Simulation summary

crystal & symmetry & system & theory & remark & result \\
\hline
α-Al₂O₃ & - & nitrogen-on-oxygen substitution complexed with a chlorine-on-oxygen substitution (N_O–Cl_O), charge 0, atom: Cl with 4 Al at 2.10 to 2.28 Å, 1 N at 2.67 Å and 5 O at 2.69 to 2.73 Å, part of the defect & PBEsol ΔSCF on r2SCAN geometries & such values missed their lab check, which had only other elements & Cl 2p binding energy minus that of chlorine substituting for oxygen in charge state +1 -0.68 eV \\
Zr4Al3 & P6/mmm & - & LAK & not checked against measurements & product of bulk resistivity and electron mean free path for current along a, with constant mean free path 24.1 ×10⁻¹⁶ Ω m²; resistivity–mean free path product for transport along c, constant-λ approximation 12.6 ×10⁻¹⁶ Ω m²; product of bulk resistivity and electron mean free path, averaged over current directions, with constant mean free path 18.5 ×10⁻¹⁶ Ω m² \\
amorphous HfO2 with 6.7 OH per nm² & - & methoxo(methyl)bis(methylcyclopentadienyl)hafnium adsorbed on a full inhibitor layer of acetylacetone (enol) (bound by Hacac + OH* → C5H7O2* + H2O; 3.3 per nm²), less one molecule per cell,, 1.19 nm² cell & r2SCAN+rVV10 & not checked against measurements; one patch of a glass that a learned potential made & molecular adsorption energy (negative if bound) -0.86 eV \\
Sc-Al compound ScAl & Pm3̄m, No. 221 & fluorine at an interstitial site (Fᵢ), lowest-energy site, F coordinated by 2 Al and 4 Sc, relative to gas-phase F₂ & PBEsol on rescaled r2SCAN geometries & not checked against measurements & solution energy E_sol excluding zero-point energy -2.92 eV; ΔE_sol (with r2SCAN ZPE correction) -2.92 eV \\
gaseous Mo(OMe)3⁺ & - & singlet, cation of: trimethoxomolybdenum & B2GP-PLYP-D3(BJ)//ωB97X-D3(BJ) & a ground state's spin is unsure & electronic energy difference (triplet minus singlet) 0.20 eV \\
SiO₂(101) surface in the α-cristobalite phase with a silanol number of 4.9 OH/nm² (single silanols) & - & etch step (*O)SnF3 + HF(g) + H2O(g) → *OH + H2O(g) + SnF4(g) (HF breaking the last Sn-O back bond, with H2O as the proton's relay; once the site has reacted with 2 HF; Sn in place of the reacting Si atom; the site also has a dative bond to *OH), lateral cell size: 1.63 nm² & r2SCAN+rVV10 & this method missed its lab check on barriers; a barrierless path may exist; a better way to the gas may need less; a higher saddle may lie on the way; a lower adsorbed state, with the proton already passed, may exist; a proton is already shared or passed in the adsorbed state; other bonds change too; the saddle covers only a later part of the step & overall activation barrier including desorption (largest uphill energy difference from any state to a later one) 2.96 eV \\
adsorbate-free Si(100) with buckled Si-Si dimers in a p(2×2) arrangement & - & C atom (bonded to O and Co; one of 2 alike) of intact adsorbed CoCp(CO)2, adsorbate coverage of 0.85 per nm² & PBEsol ΔSCF on r2SCAN+rVV10 geometries & not checked against measurements; partly dissociated, with a bond stretched by over 18%; less sure, as electrons probably drifted into a level that the hole pulls down & core-level C 1s binding-energy shift (relative to C bonded to O and Co in gaseous CoCp(CO)2) -0.66 eV \\
an O vacancy in amorphous InGaZnO4 (cooled at 3 K/ps) & - & Fermi level at the conduction band minimum, against ½O2 & HISS & a learned potential made the glass; not checked against measurements; some of its traps are shallow in r2SCAN, and may ionise in a larger cell & SD of E_form over sites (charge state 0) 0.43 eV \\